Task: estimate the rSCAN result for Ta3Nb2WC6 in P3m1.
Answer: average DOS within approximately ±0.4 eV of the Fermi level 0.358 states/eV per atom

Q: What does PBEsol give for Sn₂Rh in Fm-3m, No. 225?
A: The E_form is -0.44 eV per atom.

Task: estimate the WC result for Mg2Zr2CoPdIn2 in P-4m2.
Answer: average DOS within approximately ±0.2 eV of the Fermi level 0.411 states/eV per atom

Task: estimate the r²SCAN result for Zr3Si4C7 in R3m.
Answer: electron effective mass 0.57 mₑ

Task: estimate the r²SCAN result for Eu3ScPt4 in P4/mmm.
Answer: lowest optical phonon frequency at Γ (imaginary shown as negative) 34.02 cm^-1

Q: What does LDA give for Al₂CaTe₄ in I422, No. 97 (remark: doubtful: it includes the strain energy of another functional's geometry)?
A: The E_form is -0.74 eV per atom.

Task: estimate the r²SCAN result for Ni₃CoFe₂Re₄ in P4mm, No. 99.
Answer: average DOS within approximately ±0.2 eV of the Fermi level 0.758 states/eV per atom, spin polarization around the Fermi energy 4.47 % and maximum site-projected spin moment 2.667 μB

Task: estimate the BLYP result for TaV5C4 in P4/m (remark: doubtful: it includes the strain energy of another functional's geometry).
Answer: E_form -0.28 eV per atom

Q: What does PBEsol give for CoFe₆ in R-3m, No. 166 (under 4.5 GPa pressure)?
A: The average DOS within approximately ±0.2 eV of the Fermi level is 0.862 states/eV per atom, the spin polarization around the Fermi energy is 34.20 %, the maximum site-projected spin moment is 2.401 μB, the magnetocrystalline anisotropy K per atom (K > 0 for an easy axis) is 0.004 meV/atom, the volumetric magnetocrystalline anisotropy Kmc (positive for easy axis, negative for easy plane) is 0.062 MJ/m³ and the orbital moment m_orb of the most strongly magnetic element is 0.045 μB.

Task: estimate the SevenNet-0 (machine-learned potential) result for Al₂Ga₄PSb₅ in R3, No. 146 (biaxially strained by -4.5% in the (10-10) plane).
Answer: V/N 27.4 Å³/atom

Q: What does PET-OMat-S (machine-learned potential) give for PbNb₃C in Cmcm, No. 63?
A: The V/N is 17.3 Å³/atom.

Task: estimate the r²SCAN result for ZnCdSbN3 in Cm (remark: doubtful: the gap is so narrow that the bands may be inverted).
Answer: reciprocal of the direction-averaged inverse hole effective mass 0.183 mₑ